Calculated properties

InW₂N₅ (No. 136) by r²SCAN -> formation enthalpy 0.00 eV per atom
PBrCl₄ (No. 129) by diffusion Monte Carlo on cohesion (with LDA's fixed nodes, against r2SCAN+rVV10) -> DMC correction to the cohesive energy -0.09 eV per atom
W₂Si (No. 140) by r²SCAN -> ρ_calc 15.20 g/cm^3, cohesion energy 7.00 eV per atom, N(E_F) 0.537 per eV per atom
YAuSe₂ (No. 156) by r2SCAN+rVV10 -> magnetization M 0.00 μ_B/atom